Cs2La2PaSe6 (space group C2/m), at 300 K by r2SCAN+rVV10 -> frequency at which the normalised accumulated lattice thermal conductivity reaches 50% 33 cm^-1, frequency at which the normalised accumulated lattice thermal conductivity reaches 90% 91 cm^-1